rev-vdW-DF2 on r²SCAN+rVV10 geometries run on hydrogenated amorphous SiCN with 21 atomic percent hydrogen (simulated as Si₄₆N₃₂C₂₆H₂₈), reaction Si-C + H2 → Si-H + H-C of one molecule with one Si-C bond, 3 typical bonds, averaged (remark: barely checked against measurements; the glass is a bond-switching model; this glass's gap and easiest reactions may be those of defects; probably about 0.2 eV too low, to judge by coupled cluster on molecules) finished: E(TS) − E(free molecule) − E(empty glass) = 2.74 eV, activation energy relative to the molecule's lowest-energy state next to the bond = 2.65 eV
rev-vdW-DF2 on r²SCAN+rVV10 geometries run on OSG network (SiCOH) of composition Si₃₀C₁₀O₅₅H₃₀ with a third as many CH3 groups as silicon atoms, reaction Si-CH3 + H2S → Si-SH + CH4 of one molecule with one Si-CH3 bond, single typical site: bond length 1.83 Å, Si under attack with 3 O and 1 C neighbors, departing C with 3 H and 1 Si neighbors and angles to the bond of 110°, 111° and 112° (remark: barely checked against measurements; the glass is a bond-switching model; probably about 0.2 eV too low, to judge by coupled cluster on molecules) finished: E(TS) − E(free molecule) − E(empty glass) = 2.35 eV, activation energy relative to the molecule's lowest-energy state next to the bond = 2.79 eV
r²SCAN+rVV10 run on hydroxylated (0001) slab of hexagonal La₂O₃ bearing 10.0 OH per square nanometer of surface, reaction O-H* + TaCl5 → O-TaCl4* + HCl (first ligand exchange), 1.20 nm² surface cell (remark: this method missed its lab check on barriers; a higher saddle may lie on the way; the saddle covers only a later part of the step; the saddle may be that of another motion) finished: saddle-point energy relative to the separated reactants = -2.50 eV
r²SCAN+rVV10 run on hydroxylated monoclinic HfO2(-111), with 2.3 terminal OH, 2.3 bridging OH and 2.3 H2O per nm², reaction O-H* + InMe3 → O-InMe2* + CH4 (first ligand exchange), 1.31 nm² cell (remark: this method missed its lab check on barriers) finished: saddle-point energy relative to the separated reactants = -0.54 eV, Eb,rev referenced to the adsorbed products = 1.92 eV
PBE0-D3(BJ) on r²SCAN+rVV10 geometries run on CaMgSi₂O₆ glass, reaction Ca-O + H2 → Ca-H + H-O of one molecule with one Ca-O bond, at one 2.24 Å bond picked for a low transition state, with the attacked Ca bonded to 5 O, and the leaving O to 1 Si, 1 Mg and 1 Ca at angles of 99° and 107° to the bond (remark: barely checked against measurements; a learned potential made the glass; other bonds change too; probably about 0.2 eV too low, to judge by coupled cluster on molecules; the search is unsure in glasses with a metal; the attacked bond doesn't fully break) finished: E(TS) − E(free molecule) − E(empty glass) = 1.06 eV, activation energy relative to the molecule's lowest-energy state next to the bond = 1.04 eV
r²SCAN on r²SCAN+rVV10 geometries run on Hf₂Si₂O₅N₂ glass, reaction Si-O + NH3 → Si-NH2 + H-O of one molecule with one Si-O bond, selected typical bond: 1.6 Å, target Si coordination: 2 O and 2 N, leaving O coordination: 1 Si and 2 Hf, angles to the bond at that O: 94°, 154° (remark: barely checked against measurements; a learned potential made the glass; other bonds change too; probably about 0.2 eV too low, to judge by coupled cluster on molecules; the search is unsure in glasses with a metal; the highest of 3 saddles; a higher saddle may lie on the way) finished: E(TS) − E(free molecule) − E(empty glass) = 2.71 eV
r²SCAN+rVV10 run on hydrogenated amorphous silicon, with 10% H (modelled as H12Si108), reaction Si-H + CH3OH → Si-OCH3 + H2 of one molecule with one Si-H bond, mean over 3 typical bonds (remark: barely checked against measurements; a learned potential made the glass; some cells of the glass have a lower form; probably about 0.2 eV too low, to judge by coupled cluster on molecules) finished: E(TS) − E(free molecule) − E(empty glass) = 2.05 eV
HSE06-D3(BJ)//r²SCAN+rVV10 run on adsorbate-free Si(001)-(2×1), reaction InCl3(g) → InCl2* + Cl* (dissociative adsorption; the two halves go to neighbouring atoms of two dimers in one row) at whichever two nearby dimer atoms give the lowest path (bare Si and bare Si), 2.36 nm² surface cell (remark: r2SCAN+rVV10 missed its lab check on barriers; a barrierless path may exist; a higher saddle may lie on the way; a lower path may exist; a state with two lone dangling bonds may have a lower, spin-polarized form; other bonds change too; the saddle covers only a later part of the step; the saddle may be that of another motion) finished: saddle-point energy relative to the separated reactants = -3.50 eV, max(Ej − Ei) over all states i and later states j of the reaction path = 0.01 eV
ωB97M-V//r²SCAN+rVV10 run on otherwise H-terminated 4H-SiC(112̄0), reaction H(g) + CH3* → CH4(g) (abstraction by a radical) at a surface Si atom, next to an H-covered C atom, in-plane cell area 1.07 nm² (remark: r2SCAN+rVV10 missed its lab check on barriers) finished: saddle-point energy relative to the separated reactants = 1.12 eV, Eb,rev referenced to the adsorbed products = 2.09 eV
r²SCAN on r²SCAN+rVV10 geometries run on amorphous Si4O5N2, reaction Si-O + HCl → Si-Cl + H-O of one molecule with one Si-O bond, at one 1.61 Å bond picked as typical, with the attacked Si bonded to 2 O and 2 N, and the leaving O to 2 Si at an angle of 167° to the bond (remark: barely checked against measurements; a learned potential made the glass; probably about 0.2 eV too low, to judge by coupled cluster on molecules; the highest of 2 saddles; a higher saddle may lie on the way) finished: E(TS) − E(free molecule) − E(empty glass) = 1.85 eV, activation energy relative to the molecule's lowest-energy state next to the bond = 1.03 eV
r²SCAN+rVV10 run on SiCO glass without hydrogen (carbon content 9 at.%, represented by Si₄₂C₁₀O₆₄), reaction Si-C + CH3OH → Si-OCH3 + H-C of one molecule with one Si-C bond, lowest located in a site search for this bond type (remark: barely checked against measurements; the glass is a bond-switching model; probably about 0.2 eV too low, to judge by coupled cluster on molecules) finished: E(TS) − E(free molecule) − E(empty glass) = 0.18 eV
PBE0-D3(BJ) on r²SCAN+rVV10 geometries run on amorphous sp²-BN, reaction B-N + H2S → B-SH + H-N of one molecule with one B-N bond, for cleavage of one 1.48 Å bond chosen for its low transition- and final-state energies, with attack on B bound to 3 N and the leaving N bridging 3 B at 102° and 143° to the cleaved bond (remark: barely checked against measurements; the glass is a bond-switching model; probably about 0.2 eV too low, to judge by coupled cluster on molecules; the highest of 2 saddles) finished: E(TS) − E(free molecule) − E(empty glass) = 0.09 eV, activation energy relative to the molecule's lowest-energy state next to the bond = 0.59 eV
r²SCAN on r²SCAN+rVV10 geometries run on La₂Hf₂O₇ glass, reaction La-O + NH3 → La-NH2 + H-O of one molecule with one La-O bond, at one 2.43 Å bond chosen for a low-lying TS, where the attacked La has 5 O neighbors and the leaving O has 1 Hf and 2 La, at 118° and 129° to the bond (remark: barely checked against measurements; a learned potential made the glass; other bonds change too; probably about 0.2 eV too low, to judge by coupled cluster on molecules; the search is unsure in glasses with a metal; the attacked bond doesn't fully break) finished: E(TS) − E(free molecule) − E(empty glass) = 0.49 eV, activation energy relative to the molecule's lowest-energy state next to the bond = 0.26 eV
PBE0-D3(BJ) on r²SCAN+rVV10 geometries run on amorphous GeSe2, reaction Ge-Se + HF → Ge-F + H-Se of one molecule with one Ge-Se bond, lowest found in a search over such bonds (remark: barely checked against measurements; a learned potential made the glass; probably about 0.2 eV too low, to judge by coupled cluster on molecules) finished: E(TS) − E(free molecule) − E(empty glass) = 0.43 eV
r²SCAN+rVV10 run on InGaZnO₄ glass, reaction Ga-O + H2O → Ga-OH + H-O of one molecule with one Ga-O bond, at a typical 1.87 Å Ga–O bond (attacked Ga with CN = 5 to O, leaving O bound to 1 Ga + 2 Zn + 1 In, angles 103°, 106° and 131° to the bond) (remark: barely checked against measurements; a learned potential made the glass; other bonds change too; probably about 0.2 eV too low, to judge by coupled cluster on molecules; the search is unsure in glasses with a metal; the attacked bond doesn't fully break) finished: E(TS) − E(free molecule) − E(empty glass) = 0.89 eV
r²SCAN on r²SCAN+rVV10 geometries run on borophosphosilicate glass with three B and two P to 14 Si (modelled as Si28B6P4O75), reaction Si-O + HBr → Si-Br + H-O of one molecule with one Si-O bond, at one 1.62 Å bond picked as typical, with the attacked Si bonded to 4 O, and the leaving O to 2 Si at an angle of 142° to the bond (remark: barely checked against measurements; the glass is a bond-switching model; probably about 0.2 eV too low, to judge by coupled cluster on molecules; the attacked bond doesn't fully break) finished: E(TS) − E(free molecule) − E(empty glass) = 1.97 eV, activation energy relative to the molecule's lowest-energy state next to the bond = 2.20 eV
r²SCAN+rVV10 run on Al₃O₃N glass, reaction Al-O + NH3 → Al-NH2 + H-O of one molecule with one Al-O bond, one representative 1.86 Å bond, attacked Al coordinated by 5 O and 1 N, leaving O by 3 Al at 129° and 140° to that bond (remark: barely checked against measurements; a learned potential made the glass; other bonds change too; probably about 0.2 eV too low, to judge by coupled cluster on molecules; the search is unsure in glasses with a metal; includes a lasting rearrangement of the glass) finished: E(TS) − E(free molecule) − E(empty glass) = 3.44 eV
r²SCAN+rVV10 run on (0001) surface of β-Si₃N₄ covered with NH₂ (6.0 nm⁻²) and NH (6.0 nm⁻²), reaction N-Al(NH2)(OiPr)* + NH3 → N-Al(NH2)2* + iPrOH (co-reactant's ligand exchange; following N-H* + AlMe2(OiPr) → N-AlMe(OiPr)* + CH4 and then N-AlMe(OiPr)* + NH3 → N-Al(NH2)(OiPr)* + CH4; the grafted Al is bonded to one N and two NH2 of the surface), 1.50 nm² supercell (remark: this method missed its lab check on barriers) finished: relative energy of the TS (separated reactants = 0) = 1.09 eV, reverse activation barrier Ea,r with respect to the adsorbed products = 0.85 eV
HSE06-D3(BJ)//r²SCAN+rVV10 with a ωB97M-V cluster correction run on α-cristobalite SiO2(101) with 4.9 F per nm², etch step (*O)2SiF2 + Cl(g) → (*O)SiClF2 + *O• (Cl• breaking the Si-O back bond, from the Si side; once the site has reacted with 1 HF), 1.63 nm² cell (remark: r2SCAN+rVV10 missed its lab check on barriers; semilocal DFT tends to lower or remove radicals' barriers; without the halogen atom's spin-orbit coupling) finished: transition-state energy vs. reactants at infinite separation = 1.64 eV
PBE0-D3(BJ) on r²SCAN+rVV10 geometries run on In₂O₃ glass, reaction In-O + NH3 → In-NH2 + H-O of one molecule with one In-O bond, for one 2.15 Å bond chosen as representative, with 5 O around the In under attack and 4 In around the leaving O, at 99°, 102° and 107° to the bond (remark: barely checked against measurements; a learned potential made the glass; other bonds change too; probably about 0.2 eV too low, to judge by coupled cluster on molecules; the search is unsure in glasses with a metal; the attacked bond doesn't fully break) finished: E(TS) − E(free molecule) − E(empty glass) = 2.08 eV
rev-vdW-DF2 on r²SCAN+rVV10 geometries run on porous organosilicate glass (SiCOH) with two methyl groups to three Si (modelled as Si27C18O45H54), reaction Si-O + H2S → Si-SH + H-O of one molecule with one Si-O bond, at one 1.63 Å bond picked for a low product, with the attacked Si bonded to 3 O and 1 C, and the leaving O to 2 Si at an angle of 151° to the bond (remark: barely checked against measurements; the glass is a bond-switching model; probably about 0.2 eV too low, to judge by coupled cluster on molecules) finished: E(TS) − E(free molecule) − E(empty glass) = 1.48 eV, activation energy relative to the molecule's lowest-energy state next to the bond = 1.88 eV
r²SCAN on r²SCAN+rVV10 geometries run on Si-rich hydrogenated amorphous silicon nitride (a-SiN:H, 13 at.% H, Si₅₂N₅₆H₁₆ supercell), reaction Si-H + HCl → Si-Cl + H2 of one molecule with one Si-H bond, representative Si–H bond (1.49 Å) at an Si with 1 H, 1 N and 2 Si neighbours, the leaving H having 1 Si neighbours (remark: barely checked against measurements; the glass is a bond-switching model; probably about 0.2 eV too low, to judge by coupled cluster on molecules) finished: E(TS) − E(free molecule) − E(empty glass) = 1.68 eV, activation energy relative to the molecule's lowest-energy state next to the bond = 1.47 eV
r²SCAN on r²SCAN+rVV10 geometries run on WO₃ glass, reaction W-O + H2S → W-SH + H-O of one molecule with one W-O bond, at one 1.7 Å bond picked for a low product, with the attacked W bonded to 4 O, and the leaving O to 1 W (remark: barely checked against measurements; a learned potential made the glass; its cells are open ones, with large voids; probably about 0.2 eV too low, to judge by coupled cluster on molecules; the search is unsure in glasses with a metal; the attacked bond doesn't fully break) finished: E(TS) − E(free molecule) − E(empty glass) = 0.61 eV
rev-vdW-DF2 on r²SCAN+rVV10 geometries run on TiO₂ glass, reaction Ti-O + H2S → Ti-SH + H-O of one molecule with one Ti-O bond, one scissile bond of 1.88 Å selected for a low-lying transition state, with 6 O around the target Ti and 3 Ti around the leaving O, whose other bonds are at 94° and 131° to it (remark: barely checked against measurements; a learned potential made the glass; other bonds change too; probably about 0.2 eV too low, to judge by coupled cluster on molecules; the search is unsure in glasses with a metal; the attacked bond doesn't fully break; includes a lasting rearrangement of the glass; a higher saddle may lie on the way) finished: E(TS) − E(free molecule) − E(empty glass) = 0.86 eV
r²SCAN+rVV10 run on amorphous SiOₓ with x = 1.5 (modelled as Si44O66), reaction Si-Si + HCl → Si-Cl + H-Si of one molecule with one Si-Si bond, at one 2.37 Å bond picked as typical, with the attacked Si bonded to 3 O and 1 Si, and the leaving Si to 2 O and 2 Si at angles of 99°, 109° and 117° to the bond (remark: barely checked against measurements; the glass is a bond-switching model; other bonds change too; probably about 0.2 eV too low, to judge by coupled cluster on molecules) finished: E(TS) − E(free molecule) − E(empty glass) = 1.87 eV, activation energy relative to the molecule's lowest-energy state next to the bond = 1.07 eV
PBE0-D3(BJ) on r²SCAN+rVV10 geometries run on SrTiO₃ glass, reaction Ti-O + H2 → Ti-H + H-O of one molecule with one Ti-O bond, lowest located in a site search for this bond type (remark: barely checked against measurements; a learned potential made the glass; probably about 0.2 eV too low, to judge by coupled cluster on molecules; the search is unsure in glasses with a metal; reducing the cations instead may be far more favourable; the attacked bond doesn't fully break) finished: E(TS) − E(free molecule) − E(empty glass) = 0.62 eV
r²SCAN+rVV10 run on GeS₂ glass, reaction Ge-S + NH3 → Ge-NH2 + H-S of one molecule with one Ge-S bond, single typical site: bond length 2.21 Å, Ge under attack with 4 S neighbors, departing S with 2 Ge neighbors and a bond angle of 99° (remark: barely checked against measurements; a learned potential made the glass; probably about 0.2 eV too low, to judge by coupled cluster on molecules) finished: E(TS) − E(free molecule) − E(empty glass) = 1.01 eV, activation energy relative to the molecule's lowest-energy state next to the bond = 1.70 eV
PBE0-D3(BJ) on r²SCAN+rVV10 geometries run on Al₂SiO₅ glass, reaction Si-O + HCl → Si-Cl + H-O of one molecule with one Si-O bond, lowest located in a site search for this bond type (remark: barely checked against measurements; a learned potential made the glass; probably about 0.2 eV too low, to judge by coupled cluster on molecules; the search is unsure in glasses with a metal; the molecule may have easier ways to react; the attacked bond doesn't fully break; includes a lasting rearrangement of the glass) finished: E(TS) − E(free molecule) − E(empty glass) = 0.88 eV
r²SCAN+rVV10 run on GeSe glass, reaction Ge-Se + H2 → Ge-H + H-Se of one molecule with one Ge-Se bond, lowest located in a site search for this bond type (remark: barely checked against measurements; a learned potential made the glass; probably about 0.2 eV too low, to judge by coupled cluster on molecules; a higher saddle may lie on the way) finished: E(TS) − E(free molecule) − E(empty glass) = 0.85 eV
r²SCAN on r²SCAN+rVV10 geometries run on TeO₂ glass, reaction Te-O + NH3 → Te-NH2 + H-O of one molecule with one Te-O bond, single typical site: bond length 1.99 Å, Te under attack with 4 O neighbors, departing O with 2 Te neighbors and a bond angle of 126° (remark: barely checked against measurements; a learned potential made the glass; probably about 0.2 eV too low, to judge by coupled cluster on molecules; a higher saddle may lie on the way) finished: E(TS) − E(free molecule) − E(empty glass) = 1.39 eV, activation energy relative to the molecule's lowest-energy state next to the bond = 1.36 eV
r²SCAN on r²SCAN+rVV10 geometries run on a-SiOₓ (x = 1.75, Si₄₀O₇₀ model), reaction Si-Si + H2 → Si-H + H-Si of one molecule with one Si-Si bond, at one 2.37 Å Si–Si bond chosen for both a low-energy transition state and a low-energy product, with the attacked Si bonded to 3 O and 1 Si and the leaving Si bonded to 3 O and 1 Si at 107°, 110° and 112° to the bond (remark: barely checked against measurements; the glass is a bond-switching model; other bonds change too; probably about 0.2 eV too low, to judge by coupled cluster on molecules) finished: E(TS) − E(free molecule) − E(empty glass) = 2.40 eV, activation energy relative to the molecule's lowest-energy state next to the bond = 2.42 eV
r²SCAN+rVV10 run on Na₂Si₂O₅ glass, reaction Na-O + NH3 → Na-NH2 + H-O of one molecule with one Na-O bond, single typical site, bond length 2.33 Å, first shell of target Na: 5 O, of leaving O: 1 Si and 3 Na, angles to the bond at O: 94°, 101°, 113° (remark: barely checked against measurements; a learned potential made the glass; other bonds change too; probably about 0.2 eV too low, to judge by coupled cluster on molecules; the search is unsure in glasses with a metal; the attacked bond doesn't fully break) finished: E(TS) − E(free molecule) − E(empty glass) = 1.79 eV, activation energy relative to the molecule's lowest-energy state next to the bond = 2.14 eV